Calculated properties

We ran PET-MAD-S 1.6 (machine-learned potential) on W2BSi (space group P-6m2, hexagonal) (remark: without LO-TO splitting) and found that its highest zone-center phonon is 697 cm⁻¹.
When TiFe3O6 (space group R3) (-1% biaxial strain in the (0001) plane) is calculated with SevenNet-0 (machine-learned potential), the energy relative to the unstrained cell is 1.645 meV/atom and the mean in-plane stress, positive in tension is -2.456 GPa.
We ran B3LYP on MgTiO3 (space group P4mm) and found that its calculated band gap is 4.93 eV. In experiments on MgTiO3 (geikielite, R-3), the band gap is 3.7 eV.
We ran HSE on Hg3Sb2 (space group Pn-3m) (on the lattice of Cd3Sb2) and found that its calculated band gap is 0.00 eV.
We ran GGA-PBE on NbSi6C7 (space group R3m, rhombohedral) (in the unit cell of GeSi6C7) and found that its density of states within about 0.4 eV of the Fermi level is 0.167 states/eV per atom.
We ran PBE+D3(BJ) on Ag2GaAlO4 (space group C2/m) (at 10 GPa) and found that its electron effective mass is 0.27 electron masses.
We ran GGA-PBEsol on Pd6GeSi5 (space group P4mm, tetragonal) and found that its formation energy is -0.56 eV per atom.
We ran GGA-PBEsol on TaNbMoC3 (space group Imm2) and found that its density is 10.48 g/cm³, its mean distance to the nearest neighbour is 2.193 Å, its lattice constant a is 3.112 Å, its lattice constant b is 4.409 Å, its lattice constant c is 9.376 Å and its mean distance from the Mo site to its 6 nearest neighbours is 2.210 Å.